DFT results

BiO2 (dibismuth tetroxide) (No. 52), N_{O} defect (2-fold site), 1 in 32
functional: LDA
total magnetization of the cell: 1 Bohr magnetons
highest spin magnetic moment among all atomic sites: 0.984 Bohr magnetons

TaMo3Se7Te (No. 8), v_{Mo}^0 defect (next to 6 Se), 24-atom cell, from the pure elements
functional: HSE06
remark: doubtful: it includes the strain energy of another functional's geometry
formation energy E_f: 4.4 eV

Zr2In9 (No. 164), Ta_{Zr} defect, 1 in 6
functional: r2SCAN-L
density of states N(E) averaged over approximately E_F ± 0.4 eV: 0.434 states/eV per atom

Rb2LiTiCl6(10-10) (No. 164), 18.1 Å film
functional: HSE06
valence band maximum below the vacuum level: 5.3 eV

ordered Mg0.625Zn0.375 (No. 193), Sn_{Zn} defect, 1 in 12
functional: r2SCAN
substitutional energy: 0.1 eV

Mg4LaCu (No. 189), Sn_{Mg} defect (next to 2 Cu, 2 La and 8 Mg), 1 in 24
functional: MACE-MPA-0 (machine-learned potential)
substitutional energy: -0.9 eV

Ca2BiAs(110) (No. 123), 7.5 Å film
functional: HSE06
remark: doubtful: it includes the strain energy of another functional's geometry
surface energy per unit area: 0.5 J m-2

Ca2Pd9Bi (P4/mmm)
functional: LDA
density of states N(E) averaged over approximately E_F ± 0.4 eV: 0.700 states/eV per atom

CrAsTe(001) (No. 198), 9.4 Å film
functional: PBEsol+DMFT
largest persistent d-electron local moment in the paramagnet: 3.490 Bohr magnetons
largest instantaneous d-shell magnetic moment: 3.690 Bohr magnetons

Ta3W12Mo (C2/m), Zr substituting for W (site 5 of 6), 1 in 36
functional: HSE06
density of states N(E) averaged over approximately E_F ± 0.4 eV: 0.349 states/eV per atom

MgBiO3 (R3), Na substituting for Mg (site 2 of 2), 1 in 8
functional: HSE06
substitutional energy: 3.4 eV

CrCo7 (No. 225), Mn_{Cr} defect, 1 in 4
functional: PBEsol
remark: doubtful
substitutional energy: 0.1 eV

Nb2Co7 (C2/m), (001) surface, 11.7 Å film
functional: HSE06
remark: doubtful: it includes the strain energy of another functional's geometry
surface energy per unit area: 2.2 J m-2

Ta2VC2 (R-3m), (11-20) surface, 4.6 Å film
functional: PBEsol
surface energy per unit area: 3.6 J m-2

BeCdO2(110) (No. 122), 6.5 Å film
functional: PBEsol
electron affinity: 4.2 eV

TiNi5(010) (No. 65), 15.8 Å film
functional: MS-PBEl
computed band gap: 0.0 eV

InAl3As3Sb (P3m1), (11-20) surface, 10.4 Å film
functional: r2SCAN
computed E_g^dir: 1.528 eV

Y5Bi4Se (No. 87)
functional: PBEsol
E_f: -1.1 eV per atom

Pd2In(001) (No. 62), 16.5 Å film
functional: HSE12s
remark: doubtful: it includes the strain energy of another functional's geometry
surface energy per unit area: 1.3 J m-2

Mg4ZrTiO8 (P-1)
functional: TM
remark: doubtful: it includes the strain energy of another functional's geometry
E_f: -2.9 eV per atom

LaIrGe (No. 198)
functional: PBEsol
density of states N(E) averaged over approximately E_F ± 0.4 eV: 0.405 states/eV per atom
VRH shear modulus G: 11.43 GPa
polycrystalline Young's modulus (Hill): 33.18 GPa
elastic modulus C11: 121.4 GPa
elastic modulus C12: 109.7 GPa
elastic modulus C44: 17.89 GPa

ZnAl (P4/nmm)
functional: HLE17
remark: doubtful
density of states N(E) averaged over approximately E_F ± 0.4 eV: 0.359 states/eV per atom

HgCN2 (mercuric cyanamide) (No. 14), As_{N} defect (3-fold site), 1 in 16
functional: LDA
remark: doubtful: it includes the strain energy of another functional's geometry
substitutional energy: 1.0 eV

TiCoSi (No. 189), Ag_{Co} defect, 1 in 9
functional: r2SCAN
density of states N(E) averaged over approximately E_F ± 0.4 eV: 0.643 states/eV per atom

Cu5In (No. 189), Pb_{In} defect, 1 in 6
functional: PET-OMAD-S (machine-learned potential)
substitutional energy: 0.8 eV

BaMnPtO6 (No. 149)
functional: HSE06
magnetic moment: 0.1 μB/atom

TaRuRh2 (No. 63)
functional: r2SCAN+SOC
remark: doubtful: it includes the strain energy of another functional's geometry
TaRh3–TaRu3 mixing energy (P63/mmc endmembers as reference): -10.20 meV atom⁻¹

Ba2SbSnP (P21/m), (100) surface, 22.1 Å film
functional: r2SCAN
surface energy per unit area: 0.3 J m-2

SrLuF5 (No. 15)
functional: r2SCAN
mean atomic volume: 13 A^3/atom

ordered W0.125Mo0.875 (No. 166), v_{Mo}^0 defect (site 1 of 3), 32-atom cell
functional: r2SCAN+SOC
remark: doubtful
density of states N(E) averaged over approximately E_F ± 0.4 eV: 0.559 states/eV per atom

TlCuS (P4/nmm), Cl substituting for S, 1 in 8
functional: rVV10
substitutional energy: -0.4 eV

ScZr3O (No. 221)
functional: WC
computed band gap: 0.0 eV